Calculated properties

Compound & Symmetry & System & Method & Remark & Result \\
\hline
m-HfO₂ & - & defect pair of a silicon substitutional on hafnium and a barium substitutional on hafnium & hybrid DFT (HSE06) & the host may rearrange around Ba_Hf–Si_Hf(+1); a lower state of Ba_Hf–Si_Hf(+1) may be missing; the host may rearrange around Ba_Hf–Si_Hf(0) & ε(+/0) − Ev 0.70 eV; Ec − ε(+/0) 4.98 eV \\
Sc₀.₂₀₈In₁.₇₉₂O₃ & Ia3̄ & random solid solution & hybrid DFT (HSE06) & - & calculated Eg (with SOC) 3.05 eV \\
chalcopyrite ZnSiSb₂ & - & missing zinc atom, under the most favorable growth conditions for the defect & r2SCAN+rVV10 with HSE06 band edges & - & E_form at the VBM (q = 0) 1.77 eV; E_form at the VBM (q = -1) 1.79 eV; E_form at the VBM (q = -2) 1.84 eV \\
orthorhombic Ba₃BAsS₇ & Pnma & (102)-oriented surface, top layer 2 S, then Ba₂S₂, from the bulk band edges & hybrid DFT (HSE06) & - & ionization potential (IP) 5.46 eV \\